Computed values

vdW-DF-C09 predicts that a two-dimensional crystal of WMoS4 (space group C2/m) (2 layers) has an E_vac − E_VBM of 5.4 eV. optB88-vdW predicts that the neutral V_Se defect (site 1 of 5) in Pt3SSe5 (space group P3m1) (36-atom cell, from the pure elements) (remark: doubtful: it includes the strain energy of another functional's geometry) has a defect formation enthalpy ΔH_f of 1.6 eV.